[optB88-vdW//rev-vdW-DF2] H2* → 2 H* on the (111) facet of Al3Sc, Al/Sc-terminated and precovered with 8.6 Cl per nm², surface cell area 1.16 nm² (remark: not checked against measurements): ΔE of reaction with adsorbates at infinite separation = -0.51 eV
[RPBE//r2SCAN+rVV10] fluorinated (-111) facet of m-ZrO2 carrying 18.0 F per square nanometre, ligand transfer F* + BCl3 → Cl* + BFCl2, which hands Cl to a top Zr atom (originally bonded to 5 F and 3 O; already with 1 Cl in place of as many F), 1.33 nm² surface cell (remark: not checked against measurements; a surface atom is also pulled from its site; the starting surface has a lower form; the surface is metastable, as it has a lower form): energy of the adsorbed product state with respect to the separated reactants = -0.19 eV
[optB88-vdW//rev-vdW-DF2] conversion of adsorbed HCHO to adsorbed CH2 plus adsorbed oxygen on Rh(111) covered beforehand by 1.3 hfac per nm², 1.57 nm² cell, hfac: hexafluoroacetylacetonate (remark: not checked against measurements): ΔE of reaction with adsorbates at infinite separation = -0.13 eV
[RPBE//r2SCAN+rVV10] (110) surface of RuAl with 4.0 terrace F per nm², etch step *RuF + *F → RuF2(g) (the Ru is an adatom, and takes F from the terrace), 1.00 nm² surface cell (remark: not checked against measurements; its electronic state is in doubt; r2SCAN+rVV10's magnetism here may be an artefact; the open-shell product is less sure): overall reaction energy to the desorbed products = 3.61 eV, desorption energy of the volatile product = 2.58 eV, product desorption energy, starting from its lowest-energy adsorption mode found = 3.28 eV
[r2SCAN+rVV10] 4H-polytype SiC, (000-1) surface with bilayer steps, remaining dangling bonds terminated by H, reaction SiH2Cl* + H* → SiH2* + HCl(g) (elimination from an adsorbed fragment; the group's Cl leaves with the other site's H, and its Si atom bonds to that site) at an atom of a step's edge and a top atom bonded to it (Si-SiH2Cl and C-H), 2.62 nm² surface cell (remark: not checked against measurements): reaction energy ΔEr to the isolated products = 3.01 eV, reaction energy to the adsorbed products, before desorption = 2.70 eV, desorption energy of the gas-phase product = 0.31 eV
[rev-vdW-DF2] AlH3Cl* → AlH3* + Cl* over the clean Al-terminated D023-ZrAl3(110) surface (remark: this method puts whole depositions too far uphill): ΔE of reaction with adsorbates at infinite separation = -0.34 eV
[PBE0-D3(BJ) on r2SCAN+rVV10 geometries] porous organosilicate glass (SiCOH) with two methyl groups to three Si (modelled as Si27C18O45H54), reaction Si-CH3 + HBr → Si-Br + CH4 of one molecule with one Si-CH3 bond, at one 1.84 Å bond picked as typical, with the attacked Si bonded to 3 O and 1 C, and the leaving C to 3 H and 1 Si at angles of 110°, 111° and 111° to the bond (remark: the same calculation in r2SCAN+rVV10 missed its lab check on reaction energies; the glass is a bond-switching model): ΔEr (free gas + empty glass → reacted glass + free gaseous byproduct, < 0 if favorable) = -0.95 eV
[r2SCAN+rVV10//rev-vdW-DF2] surface reaction SiF(CH3)3_ads → Si(CH3)3_ads + F_ads on single-crystal Pt(111) (remark: not checked against measurements): ΔE of reaction with adsorbates at infinite separation = 0.89 eV